Calculated properties

Calculations on ScIn2AlO6 (R3) with r²SCAN yield an effective mass of electrons in the (001) plane of 0.34 m₀ and an electron effective mass along c of 0.39 m₀.

Calculations on NaCd2GaF8 (Cmmm) with r²SCAN yield an electron effective mass along c of 0.49 m₀, a m_e*[010] of 0.50 m₀ and an a-axis electron effective mass of 0.54 m₀.

Calculations on Li5PuO5 (C2/m) with r²SCAN yield an electron m* at 6° relative to the a axis of 20 m₀.

With r²SCAN, we obtain for Cu4HfS4 (I-42m) an effective mass of electrons in the (001) plane of 0.39 m₀ and an electron effective mass along c of 8.9 m₀.

Calculations on Sr2PtRhO6 (C2/m) with r²SCAN yield a m_e* at 2° from the ab-plane normal of 8.4 m₀, a m_e*[010] of 14 m₀ and an electron m* at 2° relative to the a axis of 22 m₀.

With r²SCAN+rVV10, we obtain for potassamide (KNH2) (P21/m) an a-axis electron effective mass of 0.40 m₀, an electron effective mass perpendicular to the ab plane of 0.47 m₀ and a m_e*[010] of 0.51 m₀.

Calculations on PaNpVO6 (P-31c) with r²SCAN yield an effective mass of electrons in the (001) plane of 2.9 m₀ and an electron effective mass along c of 2.7 m₀.

With r²SCAN+rVV10, we obtain for Rb2Er2PaS6 (C2/m) an electron m* at 17° relative to the a axis of 1.4 m₀, a m_e*[010] of 1.5 m₀ and a m_e* at 17° from the ab-plane normal of 1.6 m₀.

Calculations on SmPoCl (P4/nmm) with r²SCAN+rVV10 yield an effective mass of electrons in the (001) plane of 0.31 m₀ and an electron effective mass along c of 0.94 m₀.

Calculations on CsTlIn2Br8 (I-4) with r²SCAN+rVV10 yield an effective mass of electrons in the (001) plane of 1.1 m₀ and an electron effective mass along c of 1.3 m₀.

Calculations on HgN2Br2 (C2/m) with r²SCAN+rVV10 yield an electron m* at 11° relative to the a axis of 0.91 m₀, a m_e*[010] of 1.2 m₀ and a m_e* at 11° from the ab-plane normal of 5.0 m₀.

With r²SCAN, we obtain for Na2LiAsS4 (I-42m) an effective mass of electrons in the (001) plane of 0.62 m₀ and an electron effective mass along c of 0.84 m₀.

With r²SCAN+rVV10, we obtain for NaPdCl4 (P21/c) an electron effective mass in a direction tilted 4 degrees from the c axis of 15 m₀ and a m_e*[010] of 22 m₀.

Calculations on Ag2CdSiTe2Se2 (C2) with r²SCAN+rVV10 yield a m_e* at 5° from the ab-plane normal of 0.12 m₀, a m_e*[010] of 0.12 m₀ and an electron m* at 5° relative to the a axis of 0.14 m₀.

Calculations on KIn3Cr2O8(OH)6 (R-3m) with r²SCAN yield an effective mass of electrons in the (001) plane of 8.8 m₀ and an electron effective mass along c of 5.1 m₀.

With r²SCAN+rVV10, we obtain for chromium silicon tritelluride (CrSiTe3) (R-3) an effective mass of electrons in the (001) plane of 0.38 m₀ and an electron effective mass along c of 0.82 m₀.

With r²SCAN, we obtain for BaTh(PO4)2 (C2) a m_e*[010] of 8.2 m₀ and an a-axis electron effective mass of 25 m₀.

With r²SCAN, we obtain for low-temperature libethenite (basic copper phosphate) an electron effective mass in a direction tilted 3 degrees from the c axis of 5.7 m₀, a m_e*[010] of 16 m₀ and an effective mass of conduction electrons along a direction inclined 3° to the reciprocal lattice vector a* of 25 m₀.

With r²SCAN+rVV10, we obtain for CaLaCuTeS2 (Cmcm) an a-axis electron effective mass of 0.45 m₀, an electron effective mass along c of 1.1 m₀ and a m_e*[010] of 2.4 m₀.

Calculations on La3YSe6 (R-3) with r²SCAN+rVV10 yield an effective mass of electrons in the (001) plane of 3.3 m₀ and an electron effective mass along c of 2.2 m₀.

With r²SCAN+rVV10, we obtain for C10H13N2O7Re (P-1) an effective mass of electrons at an angle of 6° to the crystallographic b axis of 6.5 m₀, an electron m* at 19° relative to the a axis of 21 m₀ and a m_e* at 20° from the ab-plane normal of 31 m₀.

Calculations on C20H14N6PdS4 (P-1) with r²SCAN+rVV10 yield an electron m* at 6° relative to the a axis of 3.5 m₀, an effective electron mass at 8° to the b* axis of 15 m₀ and a m_e* at 5° from the ab-plane normal of 47 m₀.

Calculations on CsKFe2Br8 (P-1) with r²SCAN+U+rVV10 yield an a-axis electron effective mass of 15 m₀.

With r²SCAN+rVV10, we obtain for SrCI (C2/m) an effective mass of conduction electrons along a direction inclined 11° to the reciprocal lattice vector a* of 0.65 m₀, a m_e*[010] of 0.90 m₀ and an electron effective mass in a direction tilted 11 degrees from the c axis of 1.9 m₀.

Calculations on CaScSi3O8(OH) (P-1) with r²SCAN yield an effective mass of electrons at an angle of 18° to the crystallographic b axis of 5.0 m₀ and a m_e* at 19° from the ab-plane normal of 9.3 m₀.

With r²SCAN, we obtain for BaSeF6 (R-3m) an effective mass of electrons in the (001) plane of 1.3 m₀ and an electron effective mass along c of 1.9 m₀.

With r²SCAN, we obtain for KCaAsO4 (Cmcm) an a-axis electron effective mass of 0.45 m₀, a m_e*[010] of 0.51 m₀ and an electron effective mass along c of 0.52 m₀.

With r²SCAN, we obtain for KRuO3 (R-3) an effective mass of electrons in the (001) plane of 31 m₀ and an electron effective mass along c of 12 m₀.

Calculations on Sr2Cu2FeAlO7 (Ima2) with r²SCAN+U yield an electron effective mass along c of 2.6 m₀ and a m_e*[010] of 2.8 m₀.

With r²SCAN, we obtain for NbTcO4 (I41md) an effective mass of electrons in the (001) plane of 2.1 m₀ and an electron effective mass along c of 7.1 m₀.

With r²SCAN+rVV10, we obtain for LiPb2BiSe4 (P2/m) an electron mass 2° off the [101] direction of 0.095 m₀, a m_e*[010] of 0.10 m₀ and an electron mass 3° off the [10−1] direction of 0.41 m₀.

With r²SCAN, we obtain for GdCu2InO4 (P-3m1) an effective mass of electrons in the (001) plane of 0.41 m₀ and an electron effective mass along c of 1.5 m₀.